Simulation summary

| Formula | Symmetry | Theory | Result |
|---|---|---|---|
| Ag5Ga | C2/m | DFT (r2SCAN) | bulk modulus B 101 GPa |
| BaTiF5 | C2/c | r2SCAN+U | 5p orbital population per Ba atom (occupied states) 5.9; occupied Ba 5p band centre relative to the VBM -12.30 eV; 3d orbital population per Ti atom (occupied states) 1.9; occupied Ti 3d band centre relative to the VBM -3.33 eV; 2p orbital population per F atom (occupied states) 5.6; occupied F 2p band centre relative to the VBM -5.30 eV |